Calculated properties

RhIr2Zn8 (space group No. 71) by r2SCAN -> nearest neighbours (Zn–Zn) 2.52 Å, nearest neighbours (Ir–Zn) 2.58 Å, nearest neighbours (Rh–Zn) 2.59 Å
Ag3Sc2GeSe6 (space group No. 12) by r2SCAN -> mean Bader basin volume (Ag) 19.2 Å³, mean Bader basin volume (Sc) 10.9 Å³, mean Bader basin volume (Ge) 16.2 Å³, mean Bader basin volume (Se) 27.5 Å³
Y2RuAu (space group No. 225) by r2SCAN -> interband ε2 (0.5 eV) 47, interband ε2 (0.75 eV) 38, interband ε2 (1 eV) 36, interband ε2 (1.25 eV) 19, interband ε2 (1.5 eV) 15, interband ε2 (2 eV) 12
Ba2Sr3CaTe6 (space group No. 12) by r²SCAN with spin–orbit coupling -> valence spin splitting 0.00 meV, valence spin splitting coefficient α 0.00 eV Å, conduction spin splitting 0.00 meV, conduction spin splitting coefficient α 0.00 eV Å
Ni10SnP3 (space group No. 164) by r2SCAN -> absorption of a small sphere in water (400 to 700 nm) 19 μm²/μm³, absorption of a small sphere in water (700 to 1350 nm) 5.0 μm²/μm³
Sr2La6Cu3IrO16 (space group No. 12) by r2SCAN -> electron density of states mass 3.2 m_e, effective density of conduction states at 300 K 1.5e+20 per cm³, distance to the next conduction band of its spin 0.33 eV, distance to the conduction bottom of the other spin 0.58 eV, hole mass 13 m_e, hole density of states mass 7.4 m_e
AuSiAs (space group No. 5) by r2SCAN -> calculated least direct gap with spin-orbit coupling 0.89 eV
TiNi8 (space group No. 139) by r2SCAN -> log moment slope with log volume 1.70, hydrostatic bulk modulus 212 GPa
Ag5Cr2F12 (space group C2/m) by r²SCAN+U -> hole mass (along b) 6.1 m_e, hole mass (along a) 6.2 m_e
Sc4Rh2PtSn (space group R-3m), 119Sn Mössbauer spectrum by r2SCAN -> isomer shift against CaSnO3 or SnO2 (Sn) 1.86 mm/s, quadrupole splitting (Sn) 0.09 mm/s, field gradient Vzz (Sn) -1.14 ×10²¹ V/m², field gradient's asymmetry (Sn) 0.00
K3Ta2AsS11 (space group No. 9) by r²SCAN shifted to the HSE06 gap -> refractive index at long wavelengths 2.35, electronic permittivity 5.50, refractive index at 589 nm 2.52, birefringence at long wavelengths 0.210, birefringence at 589 nm 0.288, Abbe number 8.3
TiAl3C3 (space group No. 194) by r2SCAN -> interband ε2 (0.5 eV) 0.13, interband ε2 (0.75 eV) 0.62, interband ε2 (1 eV) 1.3, interband ε2 (1.25 eV) 2.3, interband ε2 (1.5 eV) 3.4, interband ε2 (2 eV) 6.1
C28H36O2S4Si2 (space group No. 2) by r²SCAN with spin–orbit coupling -> valence spin splitting 0.00 meV, valence spin splitting coefficient α 0.00 eV Å, conduction spin splitting 0.00 meV, conduction spin splitting coefficient α 0.00 eV Å
Li4Co3Fe(PO4)4 (space group No. 6) by r²SCAN+U -> volume 10.2 Å³/atom
NaCa2InCl8 (space group No. 10) by r²SCAN+rVV10 -> hole mass (at 21° from [10−1]) 3.6 m_e, hole mass (at 19° from [101]) 10 m_e, hole mass (along b) 15 m_e
Tl2CuNbS4 (space group No. 70) by r²SCAN+rVV10 -> volume 25.3 Å³/atom
LiSrWF8 (space group No. 82) by r²SCAN+U -> electron mass (in the ab plane) 3.8 m_e
ZnFeTi(PO4)3 (space group No. 161) by r²SCAN+U -> bulk over shear modulus 2.56, longitudinal sound speed 8.00 km/s, transverse sound speed 4.05 km/s, mean sound speed 4.54 km/s, Debye temperature 590 K, minimum lattice thermal conductivity 1.7 W/(m K)
Tl3AgMo2O8 (space group No. 164) by HSE06 -> calculated band gap 4.19 eV
In2Ta3Cl9 (space group No. 12) by HSE06 -> calculated least direct gap 1.82 eV, calculated band gap with spin-orbit coupling 1.55 eV, calculated least direct gap with spin-orbit coupling 1.71 eV
Co3S8 (space group No. 148) by r2SCAN -> mean Bader basin volume (Co) 9.4 Å³, mean Bader basin volume (S) 17.1 Å³
ZrCo2Ni (space group Cmcm) by r2SCAN -> net magnetic moment 0.00 μB/atom
La5Ga3 (space group No. 140) by r2SCAN -> magnetisation 0.018 T, spin polarisation at Fermi level 18 %
La2Rh5Ga2Sn (space group No. 127) by r2SCAN -> quadrupole coupling size (Ga) 20.4 MHz, highest NQR line (Ga) 10.2 MHz, field gradient Vzz (Sn) 8.53 ×10²¹ V/m², field gradient's asymmetry (Sn) 0.00